Calculated properties

We ran r²SCAN molecular dynamics on the recoil ejection of HfF3 from the surface of fluorinated monoclinic HfO2(001) with 7.6 bridging F per nm², then modified by replacing O with 2 F at 0.9 per nm² (one trajectory at a recoil energy of 23.94 eV, collective outward-normal kick to HfF3 including bridging ligands, 4 Hf-O and 3 F-Hf surface bonds, Hf 2.30 Å below the highest atom, 1.06 nm² cell, 0 K, departing species defined as the kicked atoms and any ligands hanging on them, excluding any that split off) (remark: may be off, as the trajectory didn't conserve energy well) and found that its m_sph of the departing fragment at t = 276.93 fs is 0.02 μB.